Task: estimate the r2SCAN on HSE06 geometries result for Ti on Hf's site in HfSiO4 in I41/amd (charge -2, spin 1, about Cs symmetry, nucleus: O with 1 Si at 1.60 Å, 1 Hf at 2.12 Å and 1 Ti at 2.12 Å, 2.12 Å from the atom with the most spin) (remark: in a test radical the isotropic part was over 25% off the all-electron value).
Answer: ¹⁷O A_iso 2.67 MHz and anisotropic ¹⁷O hyperfine coupling constant b (A∥ = a + 2b) 0.02 MHz

Q: What does PBE0-D3(BJ)/SMD//B3LYP-D4 give for the aqueous reaction HF + C6H5F3Si (SMILES F[Si](F)(F)c1ccccc1) → SiF4 + C6H6 (SMILES c1ccccc1) (solutes in molecular (undissociated) form, 1 M in pure water, implicit solvation only) (remark: checked against only a few measurements; the continuum hydrates HF too weakly)?
A: The free-energy change ΔG from reactants to products at 25 °C is -104.6 kJ mol⁻¹.

Q: What does DD-RSH-CAM give for a substitutional iridium impurity at the cerium site in fluorite CeO2 (remark: spin-orbit coupling matters here, and is left out; less sure for a partly filled d or f shell; r2SCAN misplaces the host's 4f levels)?
A: The E(+4/+2) - E_VBM is 1.74 eV, the E_CBM - E(+4/+2) is 3.39 eV, the E(+2/0) - E_VBM is 2.37 eV, the E_CBM - E(+2/0) is 2.77 eV, the E(0/−1) - E_VBM is 2.40 eV and the E_CBM - E(0/−1) is 2.73 eV.

Q: What does PW6B95-D3(BJ)//ωB97X-D3(BJ) give for the post-reaction complex of the ligand exchange TaF5 + In(CH3)3 → Ta(CH3)F4 + In(CH3)2F in the gas phase (spin multiplicity 1) (remark: not checked against measurements)?
A: The H(298 K) − ΣH(free reactants, 298 K) is -108.8 kJ mol⁻¹.

Q: What does transition-state theory on PBEsol give for a single Sn adatom at an A step (with a square microfacet) of Rh(111) (remark: the same calculation in r2SCAN+rVV10 missed its lab check on barriers; only a scale, as the barrier is under 3 kT)?
A: The adatom jump rate per path on the terrace at 250 °C is 8.9e+10 s⁻¹ and the adatom jump rate per path on the terrace at 400 °C is 1.7e+11 s⁻¹.

Q: What does DFT-r2SCAN give for Pd2Si in #189 (Fe2P prototype, fully relaxed shear in the (11-20)[0001] slip system)?
A: The Pd-Si bond length (most elongated bond of this type) under a shear strain of 0% is 2.651 Å, the Pd-Si bond length (most elongated bond of this type) under a shear strain of 1.4% is 2.670 Å, the Pd-Si bond length (most elongated bond of this type) under a shear strain of 3.5% is 2.701 Å, the Pd-Si bond length (most elongated bond of this type) under a shear strain of 7% is 2.762 Å, the Pd-Si bond length (most elongated bond of this type) under a shear strain of 8.8% is 2.863 Å and the Pd-Si bond length (most elongated bond of this type) under a shear strain of 10.5% is 2.978 Å.

Q: What does HISS give for a nitrogen interstitial defect in ordered Hf0.5Zr0.5O2 in #7 (spin-polarized, total moment 1 μB at charge state 0 and 0 μB at charge state -1) (remark: the host also self-traps holes; such values missed their lab check)?
A: The vertical photoluminescence energy for hole capture at charge -1 is 1.36 eV and the E_abs for hole photoemission to the valence band from q = 0 (vertical) is 5.10 eV.

Q: What does harmonic transition-state theory on rev-vdW-DF2 give for the reaction Si3H8* + Cl* → SiH3SiH2SiH2* + HCl* on Ru/Si-terminated CsCl-type RuSi(110) precovered with 7.2 Cl per nm² (0.97 nm² cell) (remark: this method missed its lab check on clean surfaces' barriers; the surface itself rearranges; the layer rearranges into a higher form than its reference, and a lower one may exist; it may split as it lands; the barrier may be too high, as the path starts above the reactants' lowest state; the barrier may be too low, as DFT didn't follow the whole path)?
A: The log10 of the forward rate constant in s⁻¹ at 200 °C, per site at unit coverages is -12.9, the log10 of the forward rate constant in s⁻¹ at 300 °C, per site at unit coverages is -8.2 and the log10 of the forward rate constant in s⁻¹ at 400 °C, per site at unit coverages is -4.9.

Task: estimate the r2SCAN+rVV10 result for an isolated Bi adatom at a close-packed step edge of Ir(100) (remark: this method missed its lab check on metal adatoms).
Answer: adsorption energy at the step foot, relative to the free atom (negative = bound) -5.392 eV

Q: What does PBE0-D3(BJ)//ωB97X-D3(BJ) give for the gas-phase dissociative electron attachment e⁻ + Cu(acac)(thf) → Cu(acac)⁻ + THF (acac: acetylacetonato, thf: tetrahydrofuran) (remark: not checked against measurements)?
A: The reaction threshold energy from thermochemistry at 0 K is 0.45 eV.

Task: estimate the r2SCAN+rVV10 result for free-standing defect-free graphene with one In adatom, at 6% biaxial tensile strain (remark: not checked against measurements).
Answer: cross-layer diffusion barrier starting at the landing site 8.93 eV

Task: estimate the r2SCAN-D4/SMD//B3LYP-D4 result for the aqueous-phase reaction between SiF2(OH)(CH3) and NH2OH forming CH4 and SiF2(OH)(ONH2) (solutes in molecular (undissociated) form, 1 M in pure water, implicit solvation only) (remark: checked against only a few measurements).
Answer: free-energy change ΔG from reactants to products at 25 °C -74.9 kJ mol⁻¹

Q: What does DFT-HSE06 give for an outer-sublayer S site substituted by Cl in suspended monolayer TiS3 (remark: such values missed their lab check)?
A: The E(+1/0) - E_VBM is 0.56 eV, the E_CBM - E(+1/0) is 0.54 eV and the (+1/0) transition level referenced to vacuum is -5.21 eV.

Q: What does r2SCAN-D4/SMD//B3LYP-D4 give for the aqueous oxidation of the Si-Si bond of SiH(OSiH3)2-SiH3 (a cluster model of silicon's native oxide) by H2O2 with F⁻ (multi-step oxidation pathway, 3 extra explicit waters, 1 mol L⁻¹ pre-associated etchant) (remark: this method missed its lab check)?
A: The maximum Gibbs energy rise from the reactants or any minimum to a later transition state at 25 °C is 40.3 kJ mol⁻¹ and the log₁₀(k_TST/s⁻¹) per bond (25 °C, [preassociated etchant] = 1 M) is 5.7.

Task: estimate the PBEsol (partly with r2SCAN force constants) + T-matrix and Boltzmann transport result for a sodium interstitial defect in ZnO (direction-averaged, defect charge +1, carrier-phonon scattering not included) (remark: the same calculation in r2SCAN missed its lab check on dopants that give free carriers; the defect's scattering is probably a little low).
Answer: lattice contribution to the thermal conductivity at 300 K with 1 × 10¹⁷ defects per cm³ 46.4 W/(m K), lattice thermal conductivity at 300 K for a defect concentration of 1 × 10¹⁸ cm⁻³ 46.1 W/(m K), κ_lat(300 K) at a defect concentration of 1×10¹⁹ cm⁻³ 44.1 W/(m K), κL at 300 K with 1 × 10²⁰ defects/cm³ 32.8 W/(m K) and lattice thermal conductivity κL (300 K, 1e21 defects/cm³) 14.7 W/(m K)

Q: What does DFT-PBEsol give for a NaCl-type MgO–BeO superlattice with (001) orientation (2 and 1 cation planes in turn, stress-free, space group Cm, pseudocubic axes a ≤ b, single domain at 0 K and fixed strain) (remark: not checked against measurements; the rock-salt cell is probably only metastable; functionals give different forms of the rock-salt cell; functionals disagree on how polar it is; r2SCAN+rVV10 misses the rise in permittivity seen in real (Be,Mg)O films)?
A: The cross-plane relative permittivity εr between applied fields of ±1 MV/cm is 9.17, the dielectric polarisation induced along the layer normal by a 1 MV cm⁻¹ field is 0.72 μC cm⁻² and the stored energy density at an out-of-plane field of 1 MV/cm is 0.36 J/cm³.